compound  system  method  remark  ¹¹⁵In quadrupole coupling C_Q (eQV_zz/h) [MHz]
amorphous form of InGaZnO₄  In atom (bonded to 5 O; 3.86 Å from the defect) at an O vacancy (charge 0; the missing O was bonded to 1 In, 1 Ga and 1 Zn; nearest metals Zn at 1.6 Å, Ga at 1.9 Å, In at 1.9 Å, Ga at 2.6 Å and Ga at 3.0 Å)  HSE06 on r²SCAN geometries  such values missed their lab check, which had only other elements; a learned potential made the glass  369
amorphous oxide with a metal composition of In:Ga:Zn = 3:1:1  In atom (bonded to 5 O at 2.06 to 2.19 Å), quenched, defect-free, sample ID 1  LAK on r²SCAN geometries  such values missed their lab check, which had only other elements; a learned potential made the glass; the sign means little, as η is near 1  -101